Calculated properties

[r²SCAN] GaPtScGe (space group C2/m): interband ε2 (0.5 eV) = 34, interband ε2 (0.75 eV) = 24, interband ε2 (1 eV) = 24, interband ε2 (1.25 eV) = 28, interband ε2 (1.5 eV) = 27, interband ε2 (2 eV) = 22
[r²SCAN] Zn5PdTi4 (space group P4/mmm): interband ε2 (0.5 eV) = 49, interband ε2 (0.75 eV) = 48, interband ε2 (1 eV) = 46, interband ε2 (1.25 eV) = 34, interband ε2 (1.5 eV) = 29, interband ε2 (2 eV) = 20
[r²SCAN] Ga3Pd4Mg (space group R-3m): interband ε2 (0.5 eV) = 109, interband ε2 (0.75 eV) = 37, interband ε2 (1 eV) = 12, interband ε2 (1.25 eV) = 5.3, interband ε2 (1.5 eV) = 3.1, interband ε2 (2 eV) = 3.2
[r²SCAN] ZnCo2Cr (space group P4/mmm): interband ε2 (3 eV) = 19, interband ε2 (5 eV) = 7.9